DFT results

rhombohedral Al2Zn3S5Se in R3, No. 146, Al_Zn (q = 0), supercell size: 33 atoms
functional: PBEsol
computed widest gap near the Fermi level: 2.178 eV
computed gap between filled and empty levels: 0.000 eV

In3GaP4 in R3m, neutral Ga vacancy (site 1 of 2), 48-atom cell
functional: PBEsol
mean outward shift of the defect site's first shell of neighbours: -0.187 Å
largest shift of a host atom: 0.676 Å

monoclinic Zr3Sc2C4 in C2/m, No. 12, Nb_Zr (6-fold site), 1-in-9 replacement
functional: PBEsol
substitution energy: 0.03 eV

tetragonal AuAgCs2F6 in I4/mmm, No. 139
functional: HSE06
remark: doubtful: two programs disagree under PBEsol
mean distance to the nearest neighbour: 2.261 Å
mean distance from F to its nearest neighbour: 2.010 Å

TlSe-type InGaSe2 in I4/mcm, Cd substituting for Ga, 1 in 8
functional: HSE06
density of states within about 0.4 eV of the Fermi level: 0.193 states/eV per atom

hexagonal Al3In2RhY3(10-10) surface in P-62m, No. 189, 12.3 Å thick film
functional: r2SCAN
density of states within about 0.2 eV of the Fermi level: 0.718 states/eV per atom

NiSi, (001) film, about 8 Å thick, with Pt for the outermost Ni
functional: LDA
work function: 4.90 eV

Be12Nb in I4/mmm, neutral Be vacancy (12-fold site), 52-atom cell
functional: r2SCAN
density of states within about 0.4 eV of the Fermi level: 0.188 states/eV per atom

BaPb2 in Pnma
functional: r2SCAN
energy of formation: -0.63 eV/atom

MgHfNiZn in F-43m, (110) surface, 6.7 Å film
functional: LDA
remark: doubtful: it includes the strain energy of another functional's geometry
surface energy: 1.74 J/m2

triclinic Hg2Zn2Cd2S5Te in P1, No. 1
functional: PBEsol
hole mass (harmonic mean over directions): 0.202 m_e
energy of mixing from Cd2Zn4S5Te and Cd2Hg4S5Te in the P3 structure: 3.921 meV/atom

tetragonal GaRu4Y5 in P4/mmm, No. 123
functional: r2SCAN
energy of formation: -0.41 eV/atom

orthorhombic PdTi2SiGe in Pmc2_1, No. 26
functional: optB88-vdW
density of states within about 0.4 eV of the Fermi level: 0.660 states/eV per atom

cubic V4NbZr in F-43m, No. 216, Sc_Zr, 1-in-4 replacement
functional: PBEsol
substitution energy: 0.75 eV

tetragonal CaBa3 in P4/mmm, No. 123, V_Ba (q = 0) (next to 12 Ba and 2 Ca), supercell size: 32 atoms
functional: PBEsol
density of states within about 0.4 eV of the Fermi level: 1.573 states/eV per atom

modified-fluorite RuO2
functional: mBEEF
density of states within about 0.4 eV of the Fermi level: 0.499 states/eV per atom